Calculated properties

rutile germanium dioxide (P4₂/mnm, #136), neutral Ge vacancy defect (VGe), 24-site supercell | PBEsol (remark: doubtful: the moment doesn't fit the electron count, so bands are partly filled on this k-mesh) | net spin moment of the cell: 3.667 μB | largest spin moment on one atom: 0.360 μB
ordered Ga₀.₅Al₀.₅P₀.₅As₀.₅ (R3m, #160), neutral antisite As on the Al sublattice (AsAl), 28 atoms per supercell, pure elements as reference | SevenNet-0+D3(BJ) (machine-learned potential) | formation energy: 1.46 eV